Calculated properties

At the HSE06 level, LaMoN<sub>3</sub> (Pna2<sub>1</sub>, no. 33) shows a calculated direct band gap of 1.73 eV. According to r2SCAN, Rb<sub>2</sub>NiSe<sub>3</sub> (Pnma, no. 62) has a magnetic moment of 0.00 μ_B/atom. At the G₀W₀@r²SCAN (with r²SCAN's spin-orbit coupling added) level, SiTeSe (C2/m, no. 12) shows a calculated min. direct gap (G0W0, incl. SOC) of 2.35 eV and a calculated difference between the direct and fundamental band gaps (G0W0+SOC) of 0.23 eV. According to r2SCAN, Fe<sub>6</sub>IrO<sub>12</sub> (R-3, no. 148) has a calculated bandgap energy of 0.24 eV. At the r2SCAN level, Cs2Se2O7 (C2/c) shows an E<sub>form</sub> of -1.22 eV/atom. According to r²SCAN+U, Li4Ni3Sn3Nb2O16 (Cm) has a maximum atomic magnetic moment μ<sub>max</sub> of 1.67 μ_B, a magnetisation μ<sub>0M</sub> of 0.00 T and an energy gain of the FM state over the most stable alternative spin configuration of -3 meV per magnetic atom. According to HSE06 with spin-orbit coupling, LiBiS<sub>2</sub> (Pnma, no. 62) has a calculated bandgap energy of 1.83 eV. According to r²SCAN+rVV10, SrRu<sub>2</sub>Te<sub>5</sub> (P2<sub>1</sub>/c, no. 14) has a calculated bandgap energy of 0.88 eV.